DFT results

[r2SCAN+U] NiTh(PO4)2 (P-3m1): electron effective mass m* = 21.00 m_0
[r2SCAN+rVV10] Ba2CrS4 (Pnma): E_form = -1.78 eV/atom
[r2SCAN meta-GGA] Ba5Ag4In (P4/mmm): N_5d(EF) of Ba in states/(eV·Ba atom) = 1.04, N_4d(EF) of Ag in states/(eV·Ag atom) = 0.033, N_5s(EF) of In in states/(eV·In atom) = 0.047, N_5p(EF) of In in states/(eV·In atom) = 0.86
[r2SCAN+rVV10] LiInI2 (Pnma): calculated direct gap Eg,dir with spin-orbit coupling included = 2.13 eV
[r2SCAN meta-GGA] Sc4V2Al3C3 (C2/c): Fermi-level density of states = 0.49 per eV per atom
[HSE06 hybrid DFT] NiIBr (P6_3mc): calculated band-gap energy = 2.38 eV
[r2SCAN meta-GGA] Li6Zr6HCl18 (P1): bulk modulus = 24 GPa
[r2SCAN meta-GGA] MgAgAu6 (P-6m2): average interband ε₂ between 800 and 2500 nm = 27
[r2SCAN+rVV10] NiTa4Te4 (Pbam): DOS at EF with SOC = 0.75 per eV per atom
[r2SCAN meta-GGA] CaPdAuGe (P4/nmm): λ at the reflectance dip = 480 nm, dip reflectivity R_dip = 41 %
[HSE06 hybrid DFT] PuIF (P4/nmm): calculated lowest direct bandgap = 0.63 eV
[r2SCAN meta-GGA] YMgPt2 (P4/mmm): average Bader volume per Y atom = 13.3 Å3, average Bader volume per Mg atom = 5.8 Å3, average Bader volume per Pt atom = 27.7 Å3